Simulation summary

Crystal & Symmetry & Functional & Total magnetic moment per atom [μB per atom] \\
\hline
IrMnY$_{2}$O$_{6}$ & P2$_{1}$/c & DFT-HSE06 & 0.00 \\
S$_{3}$O$_{8}$ & P1 & HSEsol & 0.00 \\
Ga$_{3}$BN$_{4}$ & Cc & DFT-HSE06 & 0.00 \\
Rh$_{2}$Ga$_{4}$O$_{9}$ & P-3c1 & DFT-r2SCAN & 0.00 \\